TiNbMn (I4mm)
functional: r2SCAN
volume: 14.9 Å³/atom

Sr2AlSbTe5 (Cmc21)
functional: r2SCAN+rVV10
quadrupole coupling size (Sb): 85.4 MHz
highest NQR line (Sb): 25.5 MHz